Simulation summary

Compound; Space group; System; Theory; Remark; Result
Rb2AgTaS4; Fddd, no. 70; -; GGA-PBEsol; doubtful; electron band mass 1.96 mₑ
CdAl4O7; C2/c; -1.2% uniaxial strain along [100]; WC; -; calculated E_gap 3.09 eV
ordered GaP0.25As0.75; Pc, no. 7; +3% equibiaxial strain in (010); GFN1-xTB (tight binding); -; volume per atom 24.6 Å3/atom
ordered Hf0.5Zr0.5; P-6m2, no. 187; under 4.5 GPa; GGA-PBE; without LO-TO splitting; highest phonon wavenumber at q = 0 (without LO–TO splitting) 144 cm-1